Calculated properties

formula	space group	case	theory	remark	result
C₈H₄Cr₂S₈P₂	Cmce, orthorhombic	-	r2SCAN+rVV10	-	average volume per atom 20.3 Å³ per atom
Sn₃SiO₈	I4̄2m, tetragonal	with the lattice vectors of Zr₃SiO₈	vdW-DF	doubtful	directional harmonic mean hole mass ⟨1/m_h*⟩⁻¹ 4.808 mₑ
tetragonal SiS2	I-42d	+2.4% shear strain between [110] and [001]	DD-r2SCANH	-	theoretical E_gap 4.96 eV
Nb2WMo4	Fmm2	-	GGA-PBEsol	-	average volume per atom 15.9 Å³ per atom